Calculated properties

When Au2 Hf1 Sc1 (#225) is calculated with r2SCAN meta-GGA, the cell volume per atom is 19.4 Å^3/atom.

We ran r2SCAN meta-GGA on Ir4 Si5 (#11) and found that its formation energy from the elements is -0.72 eV/atom.